DFT results

Calculations on the intermediate in the aqueous cleavage of the Si-Br bond of Si(SiH3)3-Br (a cluster model of silicon after a halogen's etch) by acid hydrolysis with H3O⁺ (6 further explicit waters, etchant at 1 mol/L, associative path; at this point: adduct) with ωB97M-V/SMD//B3LYP-D4 yield a Wiberg bond order (WBO) of the silicon–bromine bond to the leaving group of 0.28, an intrinsic atomic orbital partial charge on the central silicon atom of 0.33 e, an IAO charge on the leaving Br of -0.68 e and a Wiberg index of the Si–O bond just formed of 0.46.
With ωB97M-V/SMD//B3LYP-D4, we obtain for the intermediate in the aqueous cleavage of the Si-Br bond of Si(SiH3)3-Br (a cluster model of silicon after a halogen's etch) by water (1 further explicit water, in pure water, associative path; at this point: adduct) a Wiberg bond order (WBO) of the silicon–bromine bond to the leaving group of 0.40, an intrinsic atomic orbital partial charge on the central silicon atom of 0.28 e, an IAO charge on the leaving Br of -0.60 e and a Wiberg index of the Si–O bond just formed of 0.36.